Q: What does B2GP-PLYP-D3(BJ)//ωB97X-D3(BJ) give for the gas-phase dissociation GaMe(OH)2 → GaMe(OH) + OH (remark: not checked against measurements)?
A: The bond dissociation energy D_0 is 4.49 eV.

Task: estimate the CCSD(T)//ωB97X-D3(BJ) result for the gas-phase dissociation TaMe4 → TaMe3 + CH3 (remark: not checked against measurements; a structure keeps a stray imaginary mode; a ground state's spin is unsure).
Answer: bond dissociation energy D_0 2.99 eV

Q: What does r²SCAN-D4//ωB97X-D3(BJ) give for the gas-phase dissociation 2-C5F8 → CF3CF2CCCF2 + F (parent molecule: octafluoro-2-pentyne) (remark: not checked against measurements)?
A: The bond dissociation energy D_0 is 4.61 eV.

Q: What does B2GP-PLYP-D3(BJ)//ωB97X-D3(BJ) give for cleavage of the MoCl4(AsH3)–Cl bond in gas-phase MoCl5(AsH3) (remark: not checked against measurements)?
A: The bond dissociation energy D_0 is 1.99 eV.

Q: What does r²SCAN-D4//ωB97X-D3(BJ) give for the gas-phase dissociation YMeCl2 → YMeCl + Cl (remark: not checked against measurements)?
A: The bond dissociation energy D_0 is 5.32 eV.

Task: estimate the PBE0-D3(BJ)//ωB97X-D3(BJ) result for the gas-phase dissociation (SiMe2OMe)2O → CH3Si(O)(CH3)OSi(CH3)2OCH3 + CH3 (parent molecule: 1,3-dimethoxytetramethyldisiloxane) (remark: not checked against measurements).
Answer: bond dissociation energy D_0 3.85 eV

Q: What does PBE0-D3(BJ)//ωB97X-D3(BJ) give for the gas-phase dissociation SiMe2(NHtBu) → SiMe(NHtBu) + CH3 (remark: not checked against measurements)?
A: The bond dissociation energy D_0 is 2.14 eV.

Q: What does ωB97M-V//ωB97X-D3(BJ) give for the GaF3 + GaF3 fragmentation channel of gas-phase (GaF3)2 (remark: not checked against measurements)?
A: The bond dissociation energy D_0 is 1.76 eV.

Q: What does ωB97M-V//ωB97X-D3(BJ) give for cleavage of the CHFCl–I bond in gas-phase CHFClI (remark: not checked against measurements)?
A: The bond dissociation energy D_0 is 2.01 eV.

Task: estimate the CCSD(T)//ωB97X-D3(BJ) result for the gas-phase dissociation GaMe(OiPr) → GaMe + OiPr (remark: not checked against measurements).
Answer: bond dissociation energy D_0 2.42 eV

Q: What does r²SCAN-D4//ωB97X-D3(BJ) give for cleavage of the Sn(SiH3)–H bond in gas-phase SnH(SiH3) (remark: not checked against measurements)?
A: The bond dissociation energy D_0 is 2.49 eV.

Task: estimate the ωB97M-V//ωB97X-D3(BJ) result for the gas-phase dissociation GaI3 → GaI2 + I (remark: not checked against measurements).
Answer: bond dissociation energy D_0 2.68 eV

Q: What does CCSD(T)//ωB97X-D3(BJ) give for cleavage of the MoO2I–Cl bond in gas-phase MoO2ClI (remark: not checked against measurements; some of this molecule's thresholds have a large triples correction)?
A: The bond dissociation energy D_0 is 4.20 eV.

Task: estimate the B2GP-PLYP-D3(BJ)//ωB97X-D3(BJ) result for the gas-phase dissociation SiCpF3 → SiF3 + Cp (remark: not checked against measurements).
Answer: bond dissociation energy D_0 3.48 eV

Task: estimate the B2GP-PLYP-D3(BJ)//ωB97X-D3(BJ) result for the gas-phase dissociation CuCp(SMe2) → CuCp + Me2S (remark: not checked against measurements).
Answer: bond dissociation energy D_0 1.74 eV

Task: estimate the B2GP-PLYP-D3(BJ)//ωB97X-D3(BJ) result for the gas-phase dissociation CuCp(C2Me2) → Cu(C2Me2) + Cp (C2Me2: 2-butyne) (remark: not checked against measurements).
Answer: bond dissociation energy D_0 3.75 eV